monoclinic NbTa3Sc4O16 [#5] was studied in MACE-MPA-0 (machine-learned potential), where its E_form equals -3.31 eV per atom.

TaCo3B2 [P6/mmm] was studied in PET-OMat-S (machine-learned potential), where its E_form equals -0.42 eV per atom.

Within HSE, Pt2CuAl4 [C2/m] is found to have an E_form of -0.72 eV per atom.

Within HSE06+D3, dimorphite (As4S3) (at a pressure of 1.5 GPa) is found to have a theoretical band-gap energy of 2.55 eV.